Calculated properties

| formula | space group | system | functional | remark | result |
|---|---|---|---|---|---|
| Ti3AgS6 | P-31c | - | BEEF-vdW | - | density of states within about 0.4 eV of the Fermi level 0.488 states/eV per atom |
| SrLa2S2F4 | I4/mmm | - | DFT-PBEsol | - | hole mass (harmonic mean over directions) 0.626 m_e; shear modulus (Hill average) 46.85 GPa; Young's modulus (Hill average) 120.3 GPa; elastic constant C11 157.1 GPa; elastic constant C12 58.52 GPa |
| indium sesquioxide | C2/m | - | DFT-PBEsol | - | hole mass (harmonic mean over directions) 1.179 m_e |
| Cu2HgSiS3Se | Cm | (010) surface, 15.5 Å film | DFT-HSE06 | - | calculated smallest direct gap 1.806 eV |
| elpasolite-type K2LiFeF6 | - | substitutional chlorine impurity at the fluorine site, substituted fraction x = 1/24 | PBEsol+DMFT | - | largest lasting moment of a d shell in the paramagnet 4.809 μB; largest instantaneous moment of a d shell 4.827 μB |
| Pd3Au4Cu (010) surface | C2/m | slab thickness = 6.0 Å | DFT-PBEsol | doubtful | density of states within about 0.2 eV of the Fermi level 0.782 states/eV per atom |
| Sr15TaO16 | Im-3m | - | r2SCAN0 | doubtful: the moment doesn't fit the electron count, so bands are partly filled on this k-mesh | calculated widest gap near the Fermi level 4.671 eV; calculated gap between filled and empty levels 0.000 eV; largest spin moment on one atom 0.867 μB |
| RuNi3Cu2 | P3m1 | - | DFT-r2SCAN | doubtful | elastic constant C44 79.36 GPa; Poisson's ratio (Hill average) 0.314; longitudinal speed of sound in a polycrystal 5.801 km/s; transverse speed of sound in a polycrystal 3.022 km/s; elastic Debye temperature 446.0 K |
| Ca2AgIn (001) surface | Pmma | slab thickness = 10.5 Å | SevenNet-0 (machine-learned potential) | - | surface energy 0.49 J/m² |
| Zn3Ta2O8 | C2/c | - | DFT (LDA) | doubtful: it includes the strain energy of another functional's geometry | formation energy -2.66 eV per atom |
| Al2SiS | I-42d | - | HSE12 | - | hole mass (harmonic mean over directions) 0.570 m_e |
| In4Ga3P6As | Imm2 | neutral In vacancy (site 2 of 4), 28-atom cell | DFT-PBEsol | - | largest spin moment on one atom 0.146 μB |
| CoPt5 (10-10) surface | P-62m | slab thickness = 16.4 Å | DFT-HSE06 | - | calculated band gap 0.00 eV |
| Au3Sn2 (100) surface | Fdd2 | slab thickness = 8.6 Å | DFT-r2SCAN | - | density of states within about 0.2 eV of the Fermi level 0.332 states/eV per atom |
| Na2GeHfSe4 | P2/m | Bi substituting for Ge, 1 in 4 | revTPSS | - | calculated widest gap near the Fermi level 0.711 eV; calculated gap between filled and empty levels 0.000 eV |
| Ba2SrLu2O5Te | I4/mmm | - | DFT-PBEsol | - | electron effective mass 0.46 electron masses |